{"formula": "(110)Si/SiO2 structure", "case": "O atom (bonded to 1 B at 1.35 Å and 1 Si at 1.60 Å with an angle of 151°; bonded to the added B; 4.2 Å into the amorphous SiO2 from the interface) at a Si dangling bond (backed by three O) with B in place of the Si (charge 0; 4.1 Å into the amorphous SiO2 from the interface) in a stack", "xc": "r2SCAN ΔSCF on HSE06 geometries", "remark": "atoms' shifts narrowly missed their lab check; one small model of the interface", "defect-induced shift in the O 1s binding energy of the same atom [eV]": 0.24}
{"formula": "clean hexagonal La2O3(0001)", "case": "surface O atom (bonded to 4 La; 0.9 Å below the adsorbate-free surface's top heavy atom) beside reacted HBr (split into Br (on La) and H (on O)), coverage 0.83 per nm²", "xc": "PBEsol ΔSCF on r2SCAN+rVV10 geometries", "remark": "its lab check passed, but had no case like this; the substrate's O line converged slowly; other products may be lower; a little less sure, as it converged slowly", "O 1s relative binding energy (substrate line set to zero) [eV]": -0.15}